LT-TiPtGe (biaxial ε∥ = -0.8%, (001) plane) was studied in DFT (PBEsol), where its mean atomic volume equals 17.2 Å3/atom.